First-principles data

When monoclinic Au$_{2}$Rb$_{6}$Br$_{3}$Cl (C2/m) is calculated with r2SCAN+rVV10, the average electron effective mass is 0.76 mₑ.